Simulation summary

[r2SCAN+U] Ba2ScMoO6 (space group I4/mmm): conduction-band effective mass parallel to the ab plane = 1.1 m_0, effective electron mass in the c direction = 0.56 m_0
[DFT-HSE06] LaTiSiO5 (space group C2/c): maximum absolute local magnetic moment on Ti (atomic-sphere integration) = 0.66 Bohr magnetons
[DFT-r2SCAN] Mn2Co4Zn2C (space group I4/mmm): average interband ε₂ between 800 and 2500 nm = 32
[DFT-r2SCAN] TiRhPdCu (space group Pmmm): ρλ along the worst axis = 38.0 ×10⁻¹⁶ Ω m²
[r2SCAN+rVV10] La8SbP3Te4 (space group R-3m): unscreened intraband plasma energy = 2.95 eV, minimum unscreened ħω_p over polarizations = 2.43 eV, lowest-energy plasmon = 1.39 eV, extent of the optically clear region above the plasmon energy = 0.00 eV, total solar absorptance of an opaque surface = 65 %, daylight transmission at 10 nm thickness = 59 %
[DFT-r2SCAN] HfCo6P4 (space group P-6m2): 5d-projected local density of states at the Fermi level per eV per hafnium atom = 0.32, 3d-projected local density of states at the Fermi level per eV per cobalt atom = 0.38, 3p-projected local density of states at the Fermi level per eV per phosphorus atom = 0.11
[DFT-r2SCAN] HfPtAl5 (space group P4/mmm): nearest-neighbour bond length d(Pt–Al) = 2.53 Å, nearest-neighbour spacing d(Al–Al) = 2.83 Å, nearest-neighbour bond length d(Hf–Al) = 2.87 Å
[r2SCAN+rVV10 shifted to the HSE06 gap] PrSm3S6 (space group P21/m) (remark: 4f levels left out): computed absorption edge offset above Eg = 0.61 eV, direct absorption onset at α = 10 μm⁻¹ = 3.63 eV, α_direct at λ = 589 nm = 0.052 per μm, ideal solar cell efficiency for a 0.5 μm thick absorber with direct absorption only = 10.9 %